DFT results

formula, space group, system, theory, remark, result
In3Se4, R-3m, "Mo substituting for In (6-fold site), 1 in 12", HSE06, doubtful, total spin moment per cell 2.868 Bohr magnetons
NiBaO₂, Cmcm, "Ir incorporated on the Ni sublattice, substituted fraction x = 1/8", r2SCAN+rVV10, -, total spin moment per cell 1 Bohr magnetons; largest local spin magnetic moment μ_spin 0.378 Bohr magnetons
AuK₄Cl₃, Pm3̄m, "S incorporated on the Cl sublattice, substituted fraction x = 1/12", r2SCAN+D4, -, total spin moment per cell 1 Bohr magnetons; largest local spin magnetic moment μ_spin 0.794 Bohr magnetons
H₄FeNBr₃, P6₃, "C incorporated on the N sublattice, substituted fraction x = 1/4", r2SCAN, -, total spin moment per cell 17 Bohr magnetons; largest local spin magnetic moment μ_spin 3.769 Bohr magnetons